compound & symmetry & system & theory & remark & result \\
\hline
hafnium oxysulfide (HfOS) & P-4m2 & - & HSE06@PBE & - & calculated bandgap 3.11 eV \\
Na$_{2}$PO$_{8}$Br & P3 & on the lattice of Na2PO8Cl & DFT-PBEsol & doubtful & DOS near E$_{F}$ (about ±0.4 eV) 0.748 states/eV per atom \\